Calculated properties

an extra Na atom in borosilicate glass with four B to 15 Si, charge +1, Fermi level at mid-gap, mean over cells' lowest sites
functional: DD-PBE0 on r2SCAN geometries
remark: not checked against measurements; the glass is a bond-switching model
solution energy referenced to the isolated Na atom: -3.32 eV

AlN (aluminium nitride) (P6_3mc), ordered Mg-for-Al substitution (1 per 8 Al sites), WZ structure, P3m1 Al7MgN8 cell, charge state q = 0, tension ∥ [0001], other σ_ij = 0
functional: r²SCAN
σ_true (tension, ε = 14.2%): 37.9 GPa
σ_true (tension, ε = 14.7%): 38.2 GPa
σ_true (tension, ε = 15%): 38.4 GPa
σ_true (tension, ε = 15.3%): 37.8 GPa

a 2-atom Mo cluster on α-cristobalite SiO2(101) with 4.9 F per nm², lowest form found, unreacted with the surface
functional: r2SCAN+rVV10
remark: this method missed its lab check
E/atom above the bulk metal: 4.50 eV
E_bind per atom, free-atom reference (positive = stable): 1.48 eV

loss of one Cl atom from adsorbed SiCl3N(CH3)2 to the Co/Si-terminated CoSi2(110) surface, leaving SiCl2N(CH3)2* and Cl*
functional: rev-vdW-DF2
remark: this method missed its lab check
activation barrier relative to the adsorbed reactant: 0.37 eV
energy of the activated complex relative to the reactant in the gas phase: -0.34 eV

bare W(110), reaction Zr(NMe2)4 → C8H23N4Zr* + H* (by C-H scission; Zr(NMe2)4 = tetrakis(dimethylamido)zirconium) at a full inhibitor layer of bis(dimethylamino)dimethylsilane (bound by SiMe2(NMe2)2 → SiC4H12N* + C2H6N*; 1.3 per nm²), 1.48 nm² cell
functional: optB88-vdW//r2SCAN+rVV10
remark: not checked against measurements
transition-state level, with the zero of energy at the separated reactants: 0.75 eV
activation energy E_a referenced to the adsorbed state: 1.72 eV
transition-state energy difference between the inhibited and uninhibited surfaces (inhibited − uninhibited, each at its best site): 3.83 eV

free pair of neutral calcium and arsenic atoms, lowest potential curve found, separated-atom asymptote set to zero
functional: scalar-relativistic r2SCAN
remark: not checked against measurements
interatomic potential at 0.5 Å: 1210.1 eV
interatomic potential at 0.6 Å: 666.0 eV
interatomic potential at 0.7 Å: 402.5 eV
interatomic potential at 0.8 Å: 259.5 eV
interatomic potential at 0.9 Å: 171.0 eV
interatomic potential at 1 Å: 112.7 eV

amorphous InGaZnO4, Zn atom (bonded to 4 O; 3.85 Å from the defect) at an O vacancy holding one H (charge -1; as H on metal; the missing O was bonded to 2 In and 2 Zn; nearest metals In at 2.0 Å, Zn at 2.0 Å, In at 2.5 Å, Zn at 2.8 Å and Ga at 3.6 Å)
functional: r²SCAN
remark: such values missed their lab check; a learned potential made the glass; it may ionize in a larger cell; metals trap two of the electrons, and in HSE06 such forms are almost never as stable as charge +1
electric quadrupole interaction constant C_Q(⁶⁷Zn): 30.1 MHz
asymmetry parameter η of the electric field gradient tensor: 0.32

the aqueous cleavage of the Si-O bond of Si(OSiH3)(OH)2-OSiH3 (a cluster model of SiO2) by HF with H3O⁺, 3 further explicit waters, etchant at 1 mol/L, its parts already together, associative path
functional: ωB97M-V/SMD//B3LYP-D4
remark: this method missed its lab check
Gibbs energy ΔG at 25 °C of the third intermediate (an adduct) referenced to infinitely separated reactants: 34.9 kJ mol⁻¹
Gibbs free energy of the fourth transition state (Si-O bond cleavage) relative to the separated reactants at 25 °C: 40.6 kJ mol⁻¹
Gibbs free energy change from the separated reactants to the product complex at 25 °C: 19.6 kJ mol⁻¹

substitutional N at the Ti site 5.1 Å below the Si/Ti-terminated TiSi(210) surface, axes b < c < a, N relaxes off the site
functional: rev-vdW-DF2
remark: this method missed its lab check on pure metals
substitutional impurity formation energy (μ_N set by gaseous NH3 minus 3/2 H2, μ_Ti by bulk solid Ti): 3.70 eV

clean (001) surface of C54-TiSi2, reaction MoO2Cl2 → MoOCl* + O* + Cl* (in which further bonds part too), cell footprint 1.57 nm², gas pressure set to 10 Pa
functional: transition-state theory on optB88-vdW//r2SCAN+rVV10
remark: r2SCAN+rVV10 missed its lab check on sticking probabilities; a lower path may exist; other bonds change too; the slab has a lower form; with estimated vibrations
Arrhenius activation energy of the reaction from the adsorbed state at 250 °C: 0.27 eV
log10(k/s⁻¹) from the adsorbed state at 250 °C: 10.1
base-10 logarithm of the reverse rate coefficient in s⁻¹ at 250 °C: 4.1
base-10 logarithm of the reactive sticking coefficient, 250 °C: 0.0

adsorbate-free monoclinic HfO2(001) surface, ordered monolayer of the phosphonic acid C2H7O3P (R-PO(OH)2 → RPO3H* + H*, R = ethyl, H* on a surface anion), coverage 3.79 molecules nm⁻², 1 per surface cell
functional: BEEF-vdW on rev-vdW-DF2 geometries
remark: this kind of calculation missed its lab check; such changes were mostly too negative
Φ_coated − Φ_uncoated (step in E_vac at zero band bending): -1.57 eV

gaseous MoCl2(NH2), name: amidodichloromolybdenum
functional: r2SCAN-D4//ωB97X-D3(BJ)
remark: not checked against measurements
ionization energy without geometry relaxation: 8.33 eV
adiabatic ionisation potential (AIP): 8.08 eV
EA_vert: 0.87 eV
adiabatic EA: 1.42 eV
vertical detachment energy of the anion: 2.54 eV